DFT results

Cs2YCuBr6 (space group Fm-3m, #225) / r2SCAN+rVV10 / EFG V_zz (Cs): 0.00 ×10²¹ V/m² / EFG V_zz (Y): 0.00 ×10²¹ V/m² / EFG V_zz (Cu): 0.00 ×10²¹ V/m² / EFG V_zz (Br): 14.8 ×10²¹ V/m² / η_Q(Br): 0.00 / Br quadrupolar coupling constant C_Q (absolute value): 111 MHz
Y2Pd4In3 (space group Cmce, #64) / DFT (r2SCAN) / EFG V_zz (Y): 6.30 ×10²¹ V/m² / η_Q(Y): 0.10